Calculated properties

[r2SCAN with spin–orbit coupling] tetragonal diindium pentatelluride (I4/m, no. 87): magnitude of the valence-band spin splitting = 0.00 meV, α (VB spin splitting) = 0.00 eV Å, magnitude of the conduction-band spin splitting = 0.00 meV, spin-splitting coefficient αCB = 0.00 eV Å
[r2SCAN with spin–orbit coupling] tetragonal lithium metatantalate (P4/mbm, no. 127): magnitude of the valence-band spin splitting = 0.00 meV, α (VB spin splitting) = 0.00 eV Å, magnitude of the conduction-band spin splitting = 0.00 meV, spin-splitting coefficient αCB = 0.00 eV Å
[r2SCAN with spin–orbit coupling] orthorhombic CsCuBrCl (Cmcm, no. 63): magnitude of the valence-band spin splitting = 0.00 meV, α (VB spin splitting) = 0.00 eV Å, magnitude of the conduction-band spin splitting = 0.00 meV, spin-splitting coefficient αCB = 0.00 eV Å
[r2SCAN with spin–orbit coupling] monoclinic BaAlTaO₅ (C2/c, no. 15): magnitude of the valence-band spin splitting = 0.00 meV, α (VB spin splitting) = 0.00 eV Å, magnitude of the conduction-band spin splitting = 0.00 meV, spin-splitting coefficient αCB = 0.00 eV Å
[r2SCAN with spin–orbit coupling] orthorhombic ordered Mg₀.₇₅Hg₀.₂₅O (Cmmm, no. 65): magnitude of the valence-band spin splitting = 0.00 meV, α (VB spin splitting) = 0.00 eV Å, magnitude of the conduction-band spin splitting = 0.00 meV, spin-splitting coefficient αCB = 0.00 eV Å
[r2SCAN with spin–orbit coupling] Tl3NbO4 (Imm2): magnitude of the valence-band spin splitting = 0.00 meV, α (VB spin splitting) = 0.06 eV Å, magnitude of the conduction-band spin splitting = 60 meV
[r2SCAN with spin–orbit coupling] rhombohedral zirconium tungstomolybdate (R3, no. 146): magnitude of the valence-band spin splitting = 0.00 meV, magnitude of the conduction-band spin splitting = 0.00 meV
[r2SCAN with spin–orbit coupling] orthorhombic potassium tetrafluoroindate (Pnma, no. 62): magnitude of the valence-band spin splitting = 0.00 meV, α (VB spin splitting) = 0.00 eV Å, magnitude of the conduction-band spin splitting = 0.00 meV, spin-splitting coefficient αCB = 0.00 eV Å